Computed values

NiSi (nickel monosilicide) in Pnma, O trapped at a vacancy of Ni, oxygen with 3 Si in its first coordination shell by PBEsol on rescaled r²SCAN geometries (remark: not checked against measurements) → binding energy of interstitial oxygen to the vacancy excluding ZPE (positive for attraction) 2.13 eV, E$_{b}$(O–vacancy) for interstitial O (positive = bound, incl. r²SCAN ZPE) 2.13 eV
VC (vanadium monocarbide) in Fm$\bar{3}$m, O trapped at a vacancy of C, oxygen with 6 V in its first coordination shell by PBEsol on rescaled r²SCAN geometries (remark: not checked against measurements; run without spin, though r2SCAN would give the crystal moments) → binding energy of interstitial oxygen to the vacancy excluding ZPE (positive for attraction) 2.85 eV, E$_{b}$(O–vacancy) for interstitial O (positive = bound, incl. r²SCAN ZPE) 2.85 eV